With r2SCAN meta-GGA, we obtain for Li4Ca2MgGe2N6 (C2/m) a net magnetic moment of 0.00 μB per atom.
With DFT (PBEsol), we obtain for MnP-type VAs (Pnma) a net magnetic moment of 0.00 μB per atom.
With HSE06 hybrid DFT, we obtain for dibismuth trimolybdenum dodecaoxide (P21/c) a net magnetic moment of 0.00 μB per atom.
Calculations on LuTa7O19 (P-6c2) with r²SCAN+rVV10 yield a net magnetic moment of 0.00 μB per atom.
Calculations on chalcopyrite zinc silicon phosphide with r²SCANh yield a net magnetic moment of 0.00 μB per atom.
Calculations on In2HfO5 (Pnma) with r2SCAN meta-GGA yield a net magnetic moment of 0.00 μB per atom.
Calculations on Cs2Mg5Ga3 (I4/mmm) with r2SCAN meta-GGA yield a net magnetic moment of 0.00 μB per atom.
With r2SCAN meta-GGA, we obtain for HfMoAl (Amm2) a net magnetic moment of 0.00 μB per atom.
With r2SCAN meta-GGA, we obtain for LaZnTl (P63/mmc) a net magnetic moment of 0.00 μB per atom.
With r2SCAN meta-GGA, we obtain for Ni3Ga7 (Im-3m) a net magnetic moment of 0.00 μB per atom.
With r2SCAN meta-GGA, we obtain for Sr3Ge4O12 (Im-3m) (remark: the magnetic order is undecided) a net magnetic moment of 0.10 μB per atom.
With r²SCAN+rVV10, we obtain for TlAgSe (Pnma) a net magnetic moment of 0.00 μB per atom.
With r²SCAN+rVV10, we obtain for Li3NbS4 (P-43m) a net magnetic moment of 0.00 μB per atom.
Calculations on Cu2MgSiS4 (Pmn21) with r²SCANh yield a net magnetic moment of 0.00 μB per atom.
Calculations on alpha-tin selenide with rev-vdW-DF2 yield a net magnetic moment of 0.00 μB per atom.
Calculations on MgZrSb (I4/mmm) with r2SCAN meta-GGA yield a net magnetic moment of 0.00 μB per atom.
With r2SCAN meta-GGA, we obtain for ordered Sr0.5Ca0.5P (P-62m) a net magnetic moment of 0.00 μB per atom.
With r2SCAN meta-GGA, we obtain for YFeCo (Imma) a net magnetic moment of 1.04 μB per atom.
Calculations on Li6Fe2O7 (P21212) with r²SCAN+U yield a net magnetic moment of 0.00 μB per atom.
Calculations on BaLa4Ti4O15 (P3c1) with HSE06 hybrid DFT yield a net magnetic moment of 0.00 μB per atom.
Calculations on bismuth disulfide (C2/m) with HSE06+D3 yield a net magnetic moment of 0.00 μB per atom.
Calculations on Ti5Ga3O (P63/mcm) with DFT (PBEsol) yield a net magnetic moment of 0.00 μB per atom.
With r²SCAN+rVV10, we obtain for chromium antimony trisulfide (Pnma) a net magnetic moment of 0.60 μB per atom.
Calculations on CrTiN2 (R-3m) with r²SCAN+U yield a net magnetic moment of 0.51 μB per atom.
Calculations on LiZnBO3 (Cc) with HSE06 hybrid DFT yield a net magnetic moment of 0.00 μB per atom.
Calculations on LiCuGa2Te4 (I-4) with HSE06 hybrid DFT yield a net magnetic moment of 0.00 μB per atom.
Calculations on SrCrF4 (I4/mcm) with r²SCAN+U (remark: the magnetic order is undecided) yield a net magnetic moment of 0.67 μB per atom.
Calculations on ordered MgSe0.5S0.5 (R3m) with HSE06+D3 yield a net magnetic moment of 0.00 μB per atom.
Calculations on TbCu2Al3 (P6/mmm) with r2SCAN meta-GGA (remark: 4f moments left out) yield a net magnetic moment of 0.00 μB per atom.
With r2SCAN meta-GGA, we obtain for Ni7Al (I4/mmm) a net magnetic moment of 0.47 μB per atom.
Calculations on Sc3As2S (Immm) with DFT (PBEsol) yield a net magnetic moment of 0.00 μB per atom.
With r2SCAN meta-GGA, we obtain for Ti4NbC3N2 (R-3m) a net magnetic moment of 0.00 μB per atom.